Compound & System & Theory & Remark & Change in the interfacial barrier E$_C$ − E$_F$ on ferroelectric switching (P away from minus toward the electrode) [eV] \\
\hline
wurtzite Al$_{0.67}$Sc$_{0.33}$N(0001) thin-film capacitor with its top and bottom Pt(111) electrodes shorted together & 8 cation planes thick, ordered alloy with zigzag chains of the rarer cation, fcc Pt strained to fit the film, abrupt single-domain model, with Mo in place of the metal of the electrode's first plane at its top interface, at the top electrode & spin-polarized r²SCAN+rVV10 on geometries relaxed without spin & the same calculation in r2SCAN+rVV10 missed its lab check; an electrode reconstructed; includes any change in the interface's bonding & -0.70 \\